Computed values

NiMoAlB₂ (nickel molybdenum aluminum boride) [C2/m, no. 12] by DFT-r2SCAN (remark: doubtful: the cell and its end members may not have kept one structure) => energy of mixing from Ni2AlB2 and Mo2AlB2 in the Cmmm structure 152.9 meV/atom